First-principles data

HgZnSSe in P3m1, under biaxial strain of +1.6% in the (0001) plane / LDA / energy relative to the unstrained cell 3.805 meV/atom / mean in-plane stress, positive in tension 1.637 GPa
GaAlNP in P3m1, under biaxial strain of -3% in the (10$\bar{1}$0) plane / r2SCAN+rVV10 / energy relative to the unstrained cell 21.45 meV/atom / mean in-plane stress, positive in tension -7.710 GPa
Sc$_{2}$InGaO$_{6}$ in R3, uniaxial strain ε = -1.2% along [11$\bar{2}$0] / MACE-MPA-0 (machine-learned potential) / energy relative to the unstrained cell 1.045 meV/atom / uniaxial stress, positive in tension -2.345 GPa
barium tin oxide in Imma, uniaxial strain ε = +0.8% along [001] / PET-MAD-S 1.6+D3(BJ) (machine-learned potential) (remark: doubtful) / energy relative to the unstrained cell 0.684 meV/atom / uniaxial stress, positive in tension 1.985 GPa